Computed values

| Crystal | Symmetry | System | Functional | Remark | Result | experimental value |
|---|---|---|---|---|---|---|
| VMnAl2 | F-43m | -3% uniaxial strain along [110], other dimensions held | PBEsol | - | strain-induced change in total energy 10.86 meV atom⁻¹; uniaxial stress (+ tensile, − compressive) -9.618 GPa | - |
| GaSe | Pnnm | - | PET-OMat-S (machine-learned potential) | - | formation energy from the elements -0.5 eV per atom | GaSe (phase not stated): formation enthalpy = -146.4 kJ/mol (298 K) |
| SrCO3 | R3m | - | SevenNet-0 (machine-learned potential) | - | lowest zone-centre optic mode frequency (negative when imaginary) 89.51 cm⁻¹ | - |
| BeAg2GeO4 | I-4 | - | SevenNet-0 (machine-learned potential) | - | bulk modulus 111 GPa | - |
| Pd2CuZn6 | P-62m | - | MACE-MPA-0 (machine-learned potential) | - | elastic tensor component C44 16.58 GPa; isotropic Poisson ratio (VRH) 0.378; longitudinal sound velocity vl (polycrystalline) 3.951 km s⁻¹; vt (polycrystal) 1.748 km s⁻¹; elastic Debye temperature θD 240.8 K | - |
| Ba3PbZr2O9 | P-3m1 | - | PBEsol | doubtful | hole effective mass (harmonic mean over directions) 1.200 mₑ | - |
| ordered Cd0.25Hg0.25Zn0.5S | Cm | +0.75% uniaxial strain along [010] | HSE06 | - | computed Eg 2.0 eV | - |
| Ag3VSSe3 | R3m | - | r2SCAN | - | formation energy from the elements -0.4 eV per atom | - |